Computed values

A neutral Ga vacancy (site 1 of 2) in GaSe in P-6m2 (under -0.75% of biaxial strain in the (0001) plane, 32-atom cell, Se-rich) was studied in PET-OMat-S+D3(BJ) (machine-learned potential), where its formation energy equals 1.40 eV.
A neutral arsenic vacancy (VAs) (next to 1 Al and 3 Ga) in AlGa2As3 in P3m1, No. 156 (24-atom supercell, elemental reference states) was studied in PBEsol+D3(BJ) (remark: doubtful: it includes the strain energy of another functional's geometry), where its formation energy equals 3.48 eV.
A neutral lithium vacancy (VLi) in trigonal dilithium hexafluorozirconate (27-atom supercell, elemental reference states) was studied in PBEsol, where its formation energy equals 7.45 eV.
A neutral Pd vacancy (10-fold site) in Pd6AlBBi in P-6 (27-atom cell, from the pure elements) was studied in PBEsol, where its formation energy equals 1.54 eV.